First-principles data

Compound; Theory; Remark; Em of the substitutional Ni–Al vacancy pair [eV]; Migration barrier of the Ni interstitial or interstitialcy [eV]
diffusion of Ni through the fcc Al lattice; RPBE; the same calculation in r2SCAN missed its lab check; 0.81; 0.93